Calculated properties

* Ge2Ga2Te5 (space group P-3m1, trigonal), -2.4% biaxial strain in the (0001) plane: r2SCAN+rVV10 (remark: doubtful: the k-mesh, or the interpolation on it, may be too coarse) density of states within about 0.2 eV of the Fermi energy 0.379 states/eV per atom
* K2Zn6O7 (space group P42/mnm), +0.75% biaxial strain in the (100) plane: PBEsol effective mass of electrons 0.22 m_0
* BaK3Se2I (space group P4/mmm, tetragonal), on the lattice of K3BaSe2Br: PBEsol (remark: without LO-TO splitting) highest phonon wavenumber at q = 0 (without LO–TO splitting) 172 cm^-1
* GaInPAs (space group R3m, rhombohedral), -0.5% biaxial strain in the (0001) plane: PBE computed minimum direct band gap 0.172 eV
* Sn2GeSi5 (space group Cm, monoclinic): PBEsol volume 24 Å^3/atom
* Cs2Ge2Cl3Br3 (space group Cm, monoclinic): PET-OMat-S (machine-learned potential) lowest optical-branch frequency at the BZ center (negative for an imaginary mode) 17.90 cm^-1
* CdAlInO4 (space group R3m, rhombohedral): SevenNet-l3i5 (machine-learned potential) lowest optical-branch frequency at the BZ center (negative for an imaginary mode) 69.54 cm^-1
* CaAl2Si2 (space group P-3m1): PBE density of states within about 0.2 eV of the Fermi energy 0.133 states/eV per atom
* Pb7GeO8 (space group Cm, monoclinic): rev-vdW-DF2 minimum first-shell distance around Ge 1.891 Å, d_max from Ge to its first coordination shell 1.952 Å
* Tl3BiCl6 (space group Fm-3m): HSE06@PBE computed minimum direct band gap 2.423 eV
* Sn9Pb (space group C2, monoclinic): PBEsol volume 27 Å^3/atom
* NiPt2VSi2 (space group Pmc21, orthorhombic): SevenNet-0 (machine-learned potential) formation energy -0.6 eV atom⁻¹